r2SCAN on HSE06 geometries gives a complex of Y substituting for La and Al substituting for La in hexagonal La$_2$O$_3$ in P$\bar{3}$m1 (charge -1, spin 1/2, about Cs symmetry, nucleus: La with 7 O at 2.36 to 2.72 Å, 6.96 Å from the atom with the most spin) (remark: the isotropic part lacks core polarization) a ¹³⁹La Fermi contact hyperfine coupling of 11.2 MHz and an anisotropic HF constant b of ¹³⁹La (defined by A∥ = a + 2b) of -0.33 MHz.